| compound | space group | system | method | remark | result |
|---|---|---|---|---|---|
| (100) ordered AgTe0.5S0.5 surface | Cmc2_1, No. 36 | 11.1 Å thick film | HSE12s | doubtful: this k-mesh is coarse for a metal | E_vac − E_VBM 5.4 eV |
| CaSn3GeO9 | C2 | - | DFT-r2SCAN | - | E_f -1.9 eV atom⁻¹ |